Task: estimate the HSE06 result for Ag2GeBr6 [C2/m].
Answer: computed electronic band gap 1.5 eV